According to SevenNet-l3i5 (machine-learned potential), Au substituting for Ag (11-fold site) in La2Ag3Cu2 (C2/m) (1 in 12) has a substitution energy of -0.7 eV. At the r²SCAN-L level, Te replacing Se (TeSe) (site 2 of 7) in Be$_{3}$Cd$_{2}$Zn$_{2}$Se$_{7}$ (#8) (1-in-21 replacement) (remark: doubtful: it includes the strain energy of another functional's geometry) shows a substitution energy of 0.5 eV.